Calculated properties

With AM05, we obtain for ZrAl₂Ru₃ (P-3m1, #164) (remark: doubtful: it includes the strain energy of another functional's geometry) an alloy formation enthalpy from the Pm-3m parent compounds ZrRu and AlRu of -19.37 meV atom⁻¹.